DFT results

CuGa<sub>5</sub>Te<sub>8</sub> (C2); DFT (PBEsol); calculated energy gap between occupied and unoccupied states: 0.074 eV
Hf<sub>3</sub>Co<sub>2</sub>Zn<sub>3</sub> (10-10) (P-62m), 17.4 Å thick; vdW-DF3-opt1; E<sub>vac</sub> − E<sub>F</sub>: 4.14 eV
Ta2Fe3Co (P63/mmc); EAM (force field); bulk modulus: 213 GPa
Ce<sub>2</sub>Si<sub>7</sub> (Cmmm); hybrid DFT (HSE06); density of electronic states g(E) within roughly 0.4 eV on either side of the Fermi level: 0.550 states/eV per atom
TiCo<sub>6</sub>P<sub>4</sub> (P-6m2), point defect Cl<sub>P</sub> (6-fold site), 1 out of 12; vdW-DF2 (remark: doubtful: it includes the strain energy of another functional's geometry); energy of substitution: 1.94 eV
GeSi7 (R3m); DSH; calculated largest gap near E<sub>F</sub>: 1.097 eV; calculated energy gap between occupied and unoccupied states: 1.097 eV
AuCuIn (001) (I4/mmm), 20.4 Å thick; PET-MAD-S 1.6 (machine-learned potential); surface energy σ: 0.72 J/m^2
TaNb<sub>3</sub>Al<sub>12</sub> (P2/m), neutral point defect Nb<sub>Al</sub> (site 6 of 6), 32-site supercell, all Δμ = 0 relative to the elemental phases; DFT (r2SCAN); E<sub>f</sub>: 1.32 eV
LaGaSe<sub>2</sub> (Cmcm); DFT (PBEsol); cell volume per atom: 26.7 Å³/atom
Zr4CuAu3AlGa3 (R3m); MACE-MPA-0 (machine-learned potential); S-wave velocity of the polycrystalline material: 2.086 km/s; Debye temperature from elastic constants: 255.5 K
FeCo<sub>7</sub> (P-6m2), point defect Al<sub>Co</sub> (site 3 of 4), x_Al = 3.57%; DFT (PBEsol); density of electronic states g(E) within roughly 0.4 eV on either side of the Fermi level: 1.174 states/eV per atom; DOS spin polarization near E<sub>F</sub>: -31.98 %; net spin magnetization integrated over the cell: 49.66 μB; largest atomic spin magnetic moment: 2.221 μB
CdCN<sub>2</sub> (10-10) (R-3m), 6.1 Å thick; DFT (PBEsol); surface energy σ: 0.68 J/m^2
BaPd<sub>2</sub>Ge (11-20) (P6<sub>3</sub>/mmc), 6.6 Å thick; DFT (PBEsol); density of electronic states g(E) within roughly 0.2 eV on either side of the Fermi level: 0.682 states/eV per atom
TlPbBr<sub>3</sub> (Cmcm); HISS+SOC; calculated lowest direct band-gap energy E<sub>dir</sub>: 3.084 eV
RuNiGaAl (Pmmm); hybrid DFT (HSE06); density of electronic states g(E) within roughly 0.4 eV on either side of the Fermi level: 0.185 states/eV per atom
AuAg<sub>2</sub>Sn (100) (I-4m2), 8.6 Å thick; DFT-LDA; E<sub>vac</sub> − E<sub>F</sub>: 4.67 eV
Ag<sub>6</sub>Au<sub>2</sub>Al (Immm); PET-OMAD-S (machine-learned potential); bulk modulus: 122 GPa
Hf<sub>2</sub>Ni<sub>12</sub>Si<sub>7</sub> (P-3), point defect As<sub>Si</sub> (6-fold site), 1 out of 14; DFT (PBEsol); energy of substitution: 0.54 eV
beta-Co; DFT-LDA; m<sub>L</sub> (most magnetic element): 0.080 μB
Cd<sub>4</sub>Se<sub>3</sub>Te (Pm); DFT (r2SCAN); calculated largest gap near E<sub>F</sub>: 0.828 eV; calculated energy gap between occupied and unoccupied states: 0.828 eV
Sc<sub>6</sub>SbSe<sub>5</sub> (C2/m), point defect Te<sub>Se</sub> (site 1 of 3), 1 out of 20; r2SCAN+SOC; density of electronic states g(E) within roughly 0.4 eV on either side of the Fermi level: 0.585 states/eV per atom
ZrNb5Mo10 (I-42m), close pair; hybrid DFT (HSE06); density of electronic states g(E) within roughly 0.4 eV on either side of the Fermi level: 0.530 states/eV per atom
MgLa<sub>3</sub>Al<sub>2</sub> (P-3m1); PET-OMat-S (machine-learned potential); heat of formation: -0.29 eV per atom
FePt<sub>2</sub>Au, thin (11-20)-oriented layer, ~8 Å thick, outermost Au replaced by Cu; DFT-LDA; calculated band gap: 0.00 eV